Computed values

Ba<sub>3</sub>SrTaNbS<sub>9</sub> (P3m1) by SCAN (remark: doubtful: it includes the strain energy of another functional's geometry) => formation energy -1.78 eV/atom
Na<sub>2</sub>GeMoN<sub>4</sub> (I-4), -0.8% uniaxial strain parallel to [001] by r2SCAN => volume 14.1 Å³/atom